{"formula": "Cl6 V1 Zr1", "sg": "#163", "xc": "Boltzmann equation in r2SCAN+U+rVV10", "remark": "without scattering by spins", "lattice thermal conductivity in r2SCAN+U with dispersion forces at 300 K in the worst direction [W/(m K)]": 0.69, "ratio of the lattice thermal conductivity in r2SCAN+U with dispersion forces at 300 K in the best direction to that in the worst": 4.22, "mean lattice thermal conductivity in r2SCAN+U with dispersion forces at 300 K [W/(m K)]": 2.16}